Computed values

formula, theory, interfacial work of separation [J m-2], minimum interfacial distance [Å], junction contact potential [eV]
ThTe(110) (Pm-3m) with a CoPt(100) (P4/mmm) overlayer, r2SCAN+rVV10, 4.10, 2.70, 2.10